Crystal  Symmetry  Theory  Formation energy [eV per atom]
V5CN4  P-6m2  PBEsol  -1.14
ScTiNi2  P4/mmm  r²SCAN  -0.42
Ta2Os3IrZn2  Pn-3m  r²SCAN  -0.34
GaGeCN  P3m1  r²SCAN  -0.10
CrNbO4  C2/m  r2SCAN+U  -2.75
chalcopyrite LiGaTe2  -  r2SCAN+rVV10  -0.72
W3MoAl4B4  Amm2  r²SCAN  -0.37
WFeSi  F-43m  r²SCAN  -0.16